amorphous InGaZnO4 of low density (5.24 g/cm³), In atom (bonded to 5 O; 2.67 Å from the defect) at interstitial H (charge -1; as a hydroxyl; nearest metals Zn at 2.4 Å, In at 2.7 Å, Zn at 2.8 Å, In at 2.9 Å and In at 2.9 Å) | r2SCAN meta-GGA (remark: such values missed their lab check, which had only other elements; a learned potential made the glass; it may ionize in a larger cell; metals trap two of the electrons, and in HSE06 such forms are almost never as stable as charge +1) | quadrupole coupling C_Q of ¹¹⁵In -122 MHz | field-gradient asymmetry η 0.24